Simulation summary

formula; space group; case; functional; remark; result
(110) BiIn3Ag2 surface; Fmm2; 7.4 Å film; DFT-PBEsol; -; surface energy 0.6 J/m²
TaIrZn2; F-43m; (110) surface, 8.7 Å film; DFT-HSE06; -; calculated band gap 0.0 eV
WNb3; R-3m; -; DFT-PBEsol; -; bulk modulus 214 GPa
Mg5RhAg; P4/mmm; Ni substituting for Rh, 1 in 4; DFT-PBEsol; -; substitution energy 0.9 eV
SrHOBr; C2/m; -; DFT-r2SCAN; -; calculated smallest direct gap 5.049 eV
Ta2MnRu3; P4/mmm; -; DFT-r2SCAN; -; magnetic moment 0.8 μB per atom
CsVMo2O8; P-3m1; -; DFT-PBEsol; -; magnetic moment 0.2 μB per atom
AgCu2PSe4; I-42m; Co substituting for Cu, 1 in 8; DFT-r2SCAN; -; "lattice constant a 5.785 Å; lattice constant c 10.43 Å; mean distance from the doped site to its 4 nearest neighbours 2.373 Å; change in volume per atom 0.352 %"
Al2InZn2; -; (100)-oriented film, about 10 Å thick (on the ordered crystal's own axes), with Mg for the outermost In; DFT-PBEsol; doubtful; density of states within about 0.2 eV of the Fermi level 0.482 states/eV per atom
Sr6SiSn2; P31m; neutral Sn vacancy, 27-atom cell; mBEEF; -; calculated gap between filled and empty levels 0.000 eV
MgCd3S4; P-43m; -; PBEsol0; -; bulk modulus 65 GPa
Ga8Mg3Sr3; C2/m; Zn-for-Ga substitution (Zn_{Ga}) (5-fold site), 1 in 16; DFT-PBEsol; -; density of states within about 0.4 eV of the Fermi level 0.313 states/eV per atom
CoFCl; P2_1/m; -; rVV10; -; formation energy -1.3 eV per atom
Ir3Rh5; P4/mmm; (110) surface, 9.5 Å film; HISS; -; calculated band gap 0.0 eV
HgMnTe2; R-3m; In-for-Hg substitution (In_{Hg}), 1 in 7; SOGGA; -; "density of states within about 0.4 eV of the Fermi level 0.508 states/eV per atom; spin polarisation near the Fermi level 3.82 %; net spin moment of the cell 23.21 μB; largest spin moment on one atom 3.331 μB"
Ti3Si5C8; Pm; neutral vacancy on the C sublattice (V_{C}) (site 6 of 8), 32-atom cell; DFT-r2SCAN; doubtful: the moment doesn't fit the electron count, so bands are partly filled on this k-mesh; "calculated widest gap near the Fermi level 0.716 eV; calculated gap between filled and empty levels 0.000 eV"